Q: What does r²SCAN+rVV10 give for GaSnSb (P-3m1)?
A: The net spin moment is 0.0 μB per atom.

Q: What does vdW-DF3-opt2 give for Y2OBr2 (R-3m)?
A: The net spin moment is 0.0 μB per atom.

Q: What does DFT-r2SCAN give for BiGa32Al15O72 (P3)?
A: The net spin moment is 0.0 μB per atom.

Task: estimate the DFT-r2SCAN result for LiCu3S3 (R-3).
Answer: net spin moment 0.0 μB per atom

Task: estimate the DFT-r2SCAN result for YPdSn (Pnma).
Answer: net spin moment 0.0 μB per atom

Task: estimate the r²SCAN+rVV10 result for Ba5SrO6 (C2/m).
Answer: net spin moment 0.0 μB per atom

Q: What does r²SCAN+rVV10 give for ordered InTe0.5Se0.5 (P-6m2)?
A: The net spin moment is 0.0 μB per atom.

Q: What does DFT-r2SCAN give for CaGa (R-3m) (remark: the magnetic order is undecided)?
A: The net spin moment is 0.0 μB per atom.

Task: estimate the DFT-r2SCAN result for MgIr6Al5 (Immm).
Answer: net spin moment 0.0 μB per atom

Task: estimate the optB86b-vdW result for ErSeBr (Pmmn) (remark: 4f moments left out).
Answer: net spin moment 0.0 μB per atom

Task: estimate the r²SCAN+rVV10 result for TlSc4S6 (Cmcm).
Answer: net spin moment 0.0 μB per atom

Q: What does DFT-r2SCAN give for Cr4GaAlC2 (P-6m2)?
A: The net spin moment is 0.0 μB per atom.